Computed values

According to SevenNet-l3i5 (machine-learned potential), IrCo3GeSi3 [R3] has a lowest zone-center optical phonon frequency (negative if imaginary) of 87.63 cm⁻¹.
According to SevenNet-0 (machine-learned potential), IrNi3 [R-3m] has a lowest zone-center optical phonon frequency (negative if imaginary) of 69.49 cm⁻¹.
At the MACE-MPA-0+D3(BJ) (machine-learned potential) level, NaTaSO2 [P4/mmm] shows a lowest zone-center optical phonon frequency (negative if imaginary) of -93.31 cm⁻¹.
According to DFT-PBE, Rb2PdC2 [P-3m1] (-0.75% isotropic strain within the (0001) plane) has a lowest zone-center optical phonon frequency (negative if imaginary) of 38.57 cm⁻¹, a one-third of the trace of the high-frequency dielectric tensor of 5.026 and a directionally averaged long-wavelength refractive index of 2.242.